When TiBaO3 (Pm-3m) is measured, the band gap is 3.41 eV (thermal gap from high-temperature equilibrium conductivity (above 600 C), conductivity minimum vs PO2). DFT-HSE06 predicts that cubic perovskite TiBaO3 has a theoretical band gap of 3.19 eV.